amorphous InGaZnO4 (cooled at 3 K/ps), Ga atom (with a share of the trapped electrons; neighbours O at 1.86, 1.89 and 2.14 Å; nearest metal Zn at 2.49 Å; 1.63 Å from the defect) at an O vacancy (charge 0; the missing O was bonded to 1 In, 1 Ga and 2 Zn; nearest metals Ga at 1.6 Å, Zn at 1.9 Å, Zn at 2.5 Å, In at 2.5 Å and Ga at 3.5 Å) / DFT-r2SCAN (remark: a learned potential made the glass) / gain ΔNs in sphere-integrated s-state occupation, referenced to the same atom in the defect-free system: 0.12